According to r²SCAN on HSE06 geometries, the point defect Sb_Hf in ordered Hf0.5Zr0.5O2 (Pc) (polar orthorhombic phase, Hf and Zr in alternate (001) planes, charge 0, spin 1/2, about C1 symmetry, nucleus: Zr with 7 O at 2.05 to 2.31 Å, 3.6 Å from the atom with the most spin) (remark: this charge is never the stable one; the isotropic part lacks core polarization; in a test radical the isotropic part was over 25% off the all-electron value) has an anisotropic component (A∥ − A_iso)/2 of the ⁹¹Zr hyperfine tensor of -0.27 MHz.

At the HSE level, C on O's site next to Ga on Zr's site in monoclinic ZrO2 (P21/c) (charge +2, spin 1/2, on the O site with 3 Zr at a mean 2.09 Å, about C1 symmetry, nucleus: Zr with 6 O at 2.02 to 2.28 Å and 1 C at 2.68 Å, 2.68 Å from the atom with the most spin) (remark: the isotropic part lacks core polarization) shows an anisotropic component (A∥ − A_iso)/2 of the ⁹¹Zr hyperfine tensor of -8.31 MHz.

At the r²SCAN on HSE06 geometries level, a H_i-La_Zr pair in zircon (ZrSiO4) (charge -1, spin 1/2, about C1 symmetry, nucleus: Zr with 8 O at 2.15 to 2.36 Å, with the most spin) (remark: hardly checked against measurements for such a metal; this charge is never the stable one; the orbital term is left out, and may be large; the isotropic part lacks core polarization; in a test radical the isotropic part was over 25% off the all-electron value) shows an anisotropic component (A∥ − A_iso)/2 of the ⁹¹Zr hyperfine tensor of 22.1 MHz.